Formula & Space group & Functional & Remark & E$_{form}$ [eV atom⁻¹] \\
\hline
hexagonal AuCN & P6mm & SevenNet-l3i5+D3(BJ) (machine-learned potential) & - & 0.4 \\
Ba2AsPS6 & R3 & MACE-MPA-0+D3(BJ) (machine-learned potential) & doubtful & -1.1 \\
orthorhombic Cs$_{3}$VO$_{4}$ & Imm2 & DFT-LDA & - & -2.4 \\
orthorhombic HfNbSi & Ima2 & OFR2 & - & -0.7 \\
triclinic Mg$_{2}$ZnCd$_{3}$O$_{6}$ & P1 & DFT-LDA & doubtful: it includes the strain energy of another functional's geometry & -1.9 \\
orthorhombic BeZnS$_{2}$ & Pmn2$_{1}$ & DFT-LDA & - & -1.0 \\
cubic ScSeCl & F$\bar{4}$3m & SevenNet-0+D3(BJ) (machine-learned potential) & - & -1.8 \\
trigonal Mg$_{2}$SrS$_{3}$ & P$\bar{3}$m1 & MACE-MPA-0 (machine-learned potential) & - & -1.6 \\
tetragonal AuZnAl$_{4}$ & I4$_{1}$/amd & HSE06 hybrid DFT & doubtful: it includes the strain energy of another functional's geometry & -0.2 \\
Mg2Hg2ZnS5 & I-4m2 & MACE-MPA-0 (machine-learned potential) & - & -0.8 \\
triclinic Cu$_{4}$Sn$_{2}$Se$_{3}$STe$_{2}$ & P1 & GGA-PBEsol & - & -0.2 \\
tetragonal CaAgGeSi$_{2}$ & I4mm & HSE06 hybrid DFT & doubtful: it includes the strain energy of another functional's geometry & -0.1 \\
orthorhombic Ca$_{2}$MgSe$_{3}$ & Immm & PET-MAD-S 1.6 (machine-learned potential) & - & -2.0 \\
CaCd3O4 & Pmmm & r2SCAN meta-GGA & - & -1.8 \\
Y2NiGa & P4/mmm & MACE-MPA-0 (machine-learned potential) & - & -0.5 \\
B2PN & I-42d & vdW-DF2 & - & -0.4 \\
rhombohedral ZrTeHBr & R3m & rVV10 & - & -1.1 \\
ZrPt2S3Se3 & P3m1 & HSE06+D3(BJ) & - & -0.8 \\
monoclinic ordered TaGe$_{0.75}$Sn$_{0.25}$ & Pm & HSE06 hybrid DFT & - & 0.1 \\
monoclinic As$_{3}$PTe$_{6}$ & Pm & rSCAN & doubtful: it includes the strain energy of another functional's geometry & 0.1 \\
K2NaH2F & Cm & WC & doubtful: it includes the strain energy of another functional's geometry & -1.0 \\
rhombohedral Na$_{2}$TlBiI$_{6}$ & R3 & PBEsol+D3(BJ) & doubtful: it includes the strain energy of another functional's geometry & -1.1 \\
monoclinic Sc$_{2}$InGaS$_{6}$ & Pm & PET-OMat-S+D3(BJ) (machine-learned potential) & - & -1.3 \\
Ag2ZnGa & I-4m2 & GGA-PBEsol & - & 0.0 \\